DFT results

According to optB86b-vdW, intermetallic Sc3PtZn2 [P-3m1] has a ΔHf of -0.71 eV per atom. At the SevenNet-l3i5 (machine-learned potential) level, MnAl2S2Se2 [P1] shows a ΔHf of -0.87 eV per atom. At the DFT-HSE06 level, PdFeOTe [P4/nmm] (remark: doubtful: it relaxed to a cell whose proportions differ from the given one's by over 8%) shows a ΔHf of -0.84 eV per atom. According to RPA@r2SCAN, RbLi2P (rubidium lithium phosphide) [R-3m] (remark: doubtful: it includes the strain energy of another functional's geometry) has a ΔHf of -0.65 eV per atom. According to DFT-r2SCAN, TaNb2C (tantalum niobium carbide) [P63/mmc] has a ΔHf of -0.31 eV per atom. At the DFT-r2SCAN level, CdIn2S4 (cadmium indium sulfide) [I4/m] shows a ΔHf of -0.71 eV per atom. According to r2SCAN+rVV10, intermetallic BaAgGa3 [I-4m2] has a ΔHf of -0.43 eV per atom. At the DFT-r2SCAN level, La2CuAg [R3m] shows a ΔHf of -0.02 eV per atom. At the DFT-PBEsol level, KVTe3 (potassium vanadium telluride) [C2221] shows a ΔHf of -0.51 eV per atom. According to rVV10, Pt3TeSSe4 [P3m1] has a ΔHf of -0.35 eV per atom. At the SevenNet-l3i5 (machine-learned potential) level, MgIn2Ru3Ir3Sn3 [Imm2] shows a ΔHf of -0.09 eV per atom. According to DFT-HSE06, intermetallic AgV2Ga4 [I4/mmm] has a ΔHf of -0.13 eV per atom.